DFT results

| crystal | system | theory | remark | initial-state ΔBE(O 1s) vs. the O mean in the defect-free film [eV] | initial-state ΔBE(O 1s) vs. the same atom without the defect [eV] |
|---|---|---|---|---|---|
| a-InGaZnO<sub>4</sub> at a low density of 4.75 g/cm³ | O atom (bonded to 1 In, 1 Ga and 1 Zn; to 1 In, 1 Ga and 2 Zn without the defect; 2.56 Å from the defect) at an O vacancy (charge +2; the missing O was bonded to 1 In, 1 Ga and 1 Zn; nearest metals Zn at 2.3 Å, In at 3.3 Å, Ga at 3.3 Å and In at 3.6 Å) | DFT-r2SCAN | not checked against measurements; a learned potential made the glass; without the cell's charged background, about 0.2 eV higher per unit of positive charge; with the core hole its sign may differ | -0.16 | 0.17 |